Simulation summary

formula	symmetry	case	method	remark	result
tetragonal TiBaN2	No. 129	neutral interstitial hydrogen, cell size N_atoms = 32	DD-RSH-CAM	-	calculated highest occupied to lowest unoccupied eigenvalue gap 0.000 eV
monoclinic CoBaSO	No. 11	arsenic-for-sulfur substitution, 1-in-8 replacement	PBEsol	doubtful: the moment doesn't fit the electron count, so bands are partly filled on this k-mesh	calculated highest occupied to lowest unoccupied eigenvalue gap 0.000 eV
tetragonal Ga2MnO4	No. 82	iron-for-manganese substitution, 1-in-5 replacement	PBEsol	-	calculated highest occupied to lowest unoccupied eigenvalue gap 0.000 eV
chalcopyrite SnCdAs2	No. 122	lithium-for-tin substitution, 1-in-8 replacement	r2SCAN	-	calculated highest occupied to lowest unoccupied eigenvalue gap 0.000 eV
monoclinic Pb7Se3Te4	No. 8	bismuth-for-lead substitution (site 2 of 7), 1-in-21 replacement	PBEsol	-	calculated highest occupied to lowest unoccupied eigenvalue gap 0.000 eV
orthorhombic SnPb3S2Se2	No. 25	arsenic-for-selenium substitution (next to 6 Pb), 1-in-8 replacement	LDA	-	calculated highest occupied to lowest unoccupied eigenvalue gap 0.000 eV
β-HgS	F-43m	O substituting for S, 6.25% O	r2SCAN+D4	-	calculated highest occupied to lowest unoccupied eigenvalue gap 0.000 eV
monoclinic Bi8Te3	No. 12	iron-for-bismuth substitution (site 4 of 4), 1-in-24 replacement	HSE06	doubtful: the moment doesn't fit the electron count, so bands are partly filled on this k-mesh	calculated highest occupied to lowest unoccupied eigenvalue gap 0.000 eV; total magnetic moment per cell 3.5 μ_B; largest atomic spin magnetic moment 3.416 μ_B
orthorhombic Li2H4O2BrI	No. 25	nitrogen-for-oxygen substitution (site 1 of 2), 1-in-8 replacement	DD-PBE0	-	calculated highest occupied to lowest unoccupied eigenvalue gap 3.210 eV; total magnetic moment per cell 1 μ_B; largest atomic spin magnetic moment 0.624 μ_B
triclinic AlIn2NP2	No. 1	-	HSE06	-	calculated highest occupied to lowest unoccupied eigenvalue gap 0.021 eV
Sc5Al3N8	R-3m	As substituting for N (site 3 of 4), 12.5% As	HSE06	-	calculated highest occupied to lowest unoccupied eigenvalue gap 0.000 eV
rhombohedral Zn3Cd4SeTe6	No. 160	phosphorus-for-tellurium substitution (site 3 of 6), 1-in-18 replacement	HSE06	-	calculated highest occupied to lowest unoccupied eigenvalue gap 0.000 eV
orthorhombic GaIn3As2Sb2	No. 25	-	N12	-	calculated highest occupied to lowest unoccupied eigenvalue gap 0.000 eV
RuAl2	I4/mmm	Ta substituting for Ru, 1 in 9	LDA	-	calculated highest occupied to lowest unoccupied eigenvalue gap 0.000 eV
rhombohedral Ge3Si	No. 160	indium-for-germanium substitution (site 4 of 12), 1-in-36 replacement	HSE06	-	calculated highest occupied to lowest unoccupied eigenvalue gap 0.000 eV
InAlN2	R3m	As substituting for N (next to 1 Al and 3 In), 1 in 16	LDA	-	calculated highest occupied to lowest unoccupied eigenvalue gap 0.000 eV
tetragonal ZnHgSeTe	No. 115	gold-for-zinc substitution (next to 4 Se), 1-in-8 replacement	PBEsol	-	calculated highest occupied to lowest unoccupied eigenvalue gap 0.000 eV
monoclinic Zn4CdMg3S8	No. 8	neutral interstitial copper, cell size N_atoms = 32	HSE06	-	calculated highest occupied to lowest unoccupied eigenvalue gap 0.000 eV
stannite SnCdCu2Se4	-	nitrogen-for-selenium substitution, 1-in-16 replacement	r2SCAN	-	calculated highest occupied to lowest unoccupied eigenvalue gap 0.000 eV
P2Se	P21/m	S substituting for P (next to 3 P), 1 in 16	HSE06+D3(BJ)	-	calculated highest occupied to lowest unoccupied eigenvalue gap 0.000 eV
monoclinic VGa4O8	No. 12	cobalt-for-gallium substitution (4-fold site), 1-in-8 replacement	HSE06	-	calculated highest occupied to lowest unoccupied eigenvalue gap 1.925 eV; total magnetic moment per cell 4 μ_B; largest atomic spin magnetic moment 2.530 μ_B
tetragonal AlAgTe2	No. 122	tungsten-for-aluminum substitution, 1-in-8 replacement	TM	-	calculated highest occupied to lowest unoccupied eigenvalue gap 0.098 eV
tetragonal NbEuNaKO5	No. 129	tungsten-for-niobium substitution, 1-in-4 replacement	PBE0	-	calculated highest occupied to lowest unoccupied eigenvalue gap 0.721 eV; total magnetic moment per cell 25 μ_B; largest atomic spin magnetic moment 6.225 μ_B
Ba5Co5O14	P-3m1	C substituting for O (site 1 of 3), 1 in 14	mBEEF	-	calculated highest occupied to lowest unoccupied eigenvalue gap 0.000 eV
stannite-type SnZnCu2Se4	-	-	HSEsol	-	calculated highest occupied to lowest unoccupied eigenvalue gap 0.694 eV
monoclinic Si6Ge5Sn	No. 6	neutral germanium vacancy (site 2 of 5), cell size N_atoms = 24	HSE06	-	calculated highest occupied to lowest unoccupied eigenvalue gap 0.000 eV
tetragonal MoRb2OBr5	No. 107	vanadium-for-molybdenum substitution, 1-in-4 replacement	r2SCAN+rVV10	-	calculated highest occupied to lowest unoccupied eigenvalue gap 0.233 eV
triclinic HfAt4	No. 2	vanadium-for-hafnium substitution, 1-in-6 replacement	HSE06+D3(BJ)	-	calculated highest occupied to lowest unoccupied eigenvalue gap 0.045 eV; total magnetic moment per cell 1 μ_B; largest atomic spin magnetic moment 1.996 μ_B
rhombohedral ZnCd5Te6	No. 146	chlorine-for-tellurium substitution (site 3 of 4), 1-in-12 replacement	v2-sregTM	-	calculated highest occupied to lowest unoccupied eigenvalue gap 0.000 eV
wurtzite-derived Mg2PN3	-	titanium-for-magnesium substitution, 1-in-12 replacement	r2SCAN50	-	calculated highest occupied to lowest unoccupied eigenvalue gap 5.779 eV; total magnetic moment per cell 2 μ_B; largest atomic spin magnetic moment 1.448 μ_B
SnSb2Te4	R-3m	Co substituting for Sn, 1 in 4	LDA	doubtful: the moment doesn't fit the electron count, so bands are partly filled on this k-mesh	calculated highest occupied to lowest unoccupied eigenvalue gap 0.000 eV
monoclinic In4TeSe2S	No. 6	germanium-for-indium substitution (site 4 of 8), 1-in-16 replacement	HSE06+D3(BJ)	-	calculated highest occupied to lowest unoccupied eigenvalue gap 0.000 eV